Computed values

hexagonal BeO(112̄0) covered by orthorhombic Si₂N₂O(010) / r2SCAN+rVV10 / W_sep: 2.70 J/m² / shortest interfacial contact distance: 1.64 Å / interfacial dipole energy: 1.08 eV